Calculated properties

amorphous InGaZnO4, O atom (bonded to 1 In, 1 Ga and 2 Zn; 3.53 Å from the defect) at interstitial H (charge -1; as H on metal; nearest metals Ga at 1.6 Å, Zn at 2.9 Å, Ga at 3.2 Å, In at 3.2 Å and Ga at 3.3 Å); DFT (r2SCAN) (remark: not checked against measurements; a learned potential made the glass; usually not the lowest form at this charge; without the cell's charged background, about 0.2 eV higher per unit of positive charge; with the core hole its sign may differ); initial-state O 1s binding-energy shift (relative to its element's mean in the defect-free film) 0.36 eV; initial-state O 1s binding-energy shift (relative to the same atom without the defect) -0.12 eV
amorphous 1:3:2 indium-gallium-zinc oxide, O atom (neighbours Zn at 1.97 Å (which has 4 O), In at 2.06 Å (4 O), In at 2.08 Å (5 O); 2.55 Å from the defect) at interstitial H (charge -1; as H on metal; nearest metals Ga at 1.5 Å, Zn at 2.5 Å, In at 2.5 Å, Ga at 3.0 Å and Zn at 3.4 Å); DFT (r2SCAN) (remark: not checked against measurements; a learned potential made the glass; usually not the lowest form at this charge; without the cell's charged background, about 0.2 eV higher per unit of positive charge; with the core hole its sign may differ); initial-state O 1s binding-energy shift (relative to its element's mean in the defect-free film) -0.76 eV; initial-state O 1s binding-energy shift (relative to the same atom without the defect) -1.14 eV
amorphous 4:2:3 indium-gallium-zinc oxide, O atom (bonded to 2 In and 2 Ga; 2.85 Å from the defect) at interstitial H (charge -1; as H on metal; nearest metals Zn at 1.6 Å, Zn at 2.0 Å, Ga at 2.5 Å, In at 3.2 Å and In at 3.2 Å); DFT (r2SCAN) (remark: not checked against measurements; a learned potential made the glass; usually not the lowest form at this charge; without the cell's charged background, about 0.2 eV higher per unit of positive charge; with the core hole its sign may differ); initial-state O 1s binding-energy shift (relative to its element's mean in the defect-free film) 0.37 eV; initial-state O 1s binding-energy shift (relative to the same atom without the defect) 0.00 eV
non-crystalline In-Zn oxide of metal composition In:Zn = 1:1, O atom (bonded to 2 In and 2 Zn; to 2 In and 1 Zn without the defect; 2.11 Å from the defect) at an O vacancy holding one H (charge -1; as H on metal; the missing O was bonded to 2 In and 1 Zn; nearest metals In at 1.9 Å, Zn at 2.1 Å, In at 2.2 Å, In at 3.2 Å and Zn at 3.6 Å); DFT (r2SCAN) (remark: not checked against measurements; a learned potential made the glass; the structure isn't a minimum in HSE06; it may ionize in a larger cell; metals trap two of the electrons, and in HSE06 such forms are almost never as stable as charge +1; without the cell's charged background, about 0.2 eV higher per unit of positive charge; with the core hole its sign may differ); initial-state O 1s binding-energy shift (relative to its element's mean in the defect-free film) -0.01 eV; initial-state O 1s binding-energy shift (relative to the same atom without the defect) -0.16 eV
amorphous 3:1:2 indium-gallium-zinc oxide, O atom (bonded to 2 In, 1 Ga and 1 Zn; to 1 In, 1 Ga and 1 Zn without the defect; 3.13 Å from the defect) at an O vacancy (charge +2; the missing O was bonded to 4 In; nearest metals In at 2.0 Å, In at 2.3 Å, In at 2.4 Å, In at 2.4 Å and Ga at 3.3 Å); DFT (r2SCAN) (remark: not checked against measurements; a learned potential made the glass; includes a lasting rearrangement of the glass; without the cell's charged background, about 0.2 eV higher per unit of positive charge; with the core hole its sign may differ); initial-state O 1s binding-energy shift (relative to its element's mean in the defect-free film) 0.19 eV; initial-state O 1s binding-energy shift (relative to the same atom without the defect) 0.34 eV
amorphous 4:1:1 indium-gallium-zinc oxide, O atom (bonded to 3 In; 3.82 Å from the defect) at interstitial H (charge -1; as a hydroxyl; nearest metals In at 2.4 Å, In at 2.4 Å, In at 2.5 Å, In at 2.9 Å and Ga at 3.0 Å); DFT (r2SCAN) (remark: not checked against measurements; a learned potential made the glass; metals trap two of the electrons, and in HSE06 such forms are almost never as stable as charge +1; includes a lasting rearrangement of the glass; without the cell's charged background, about 0.2 eV higher per unit of positive charge; with the core hole its sign may differ); initial-state O 1s binding-energy shift (relative to its element's mean in the defect-free film) 0.10 eV; initial-state O 1s binding-energy shift (relative to the same atom without the defect) 0.04 eV
amorphous In-Ga-Zn oxide (In:Ga:Zn = 1:1:4), O atom (bonded to 1 In, 1 Ga and 1 Zn; 3.03 Å from the defect) at an O vacancy holding two H (charge 0; as two H on metals; the missing O was bonded to 2 Ga and 1 Zn; nearest metals Zn at 1.9 Å, Ga at 1.9 Å, Ga at 2.1 Å, Ga at 3.0 Å and Ga at 3.1 Å); DFT (r2SCAN) (remark: not checked against measurements; a learned potential made the glass; includes a lasting rearrangement of the glass; with the core hole its sign may differ); initial-state O 1s binding-energy shift (relative to its element's mean in the defect-free film) -0.19 eV; initial-state O 1s binding-energy shift (relative to the same atom without the defect) 0.11 eV
amorphous 2:1:1 indium-gallium-zinc oxide, O atom (bonded to 2 In, 1 Ga and 1 Zn; 3.95 Å from the defect) at interstitial H (charge -1; as H on metal; nearest metals Zn at 1.5 Å, Ga at 2.1 Å, In at 2.6 Å, In at 3.2 Å and Ga at 3.5 Å); DFT (r2SCAN) (remark: not checked against measurements; a learned potential made the glass; usually not the lowest form at this charge; without the cell's charged background, about 0.2 eV higher per unit of positive charge; with the core hole its sign may differ); initial-state O 1s binding-energy shift (relative to its element's mean in the defect-free film) 0.29 eV; initial-state O 1s binding-energy shift (relative to the same atom without the defect) -0.22 eV
amorphous In-Ga-Zn oxide (In:Ga:Zn = 10:1:1), O atom (bonded to 4 In; 3.77 Å from the defect) at interstitial H (charge -1; as a hydroxyl; nearest metals In at 2.4 Å, In at 2.5 Å, In at 2.5 Å, In at 2.6 Å and In at 3.1 Å); DFT (r2SCAN) (remark: not checked against measurements; a learned potential made the glass; it may ionize in a larger cell; metals trap two of the electrons, and in HSE06 such forms are almost never as stable as charge +1; includes a lasting rearrangement of the glass; without the cell's charged background, about 0.2 eV higher per unit of positive charge; with the core hole its sign may differ); initial-state O 1s binding-energy shift (relative to its element's mean in the defect-free film) 0.07 eV; initial-state O 1s binding-energy shift (relative to the same atom without the defect) 0.11 eV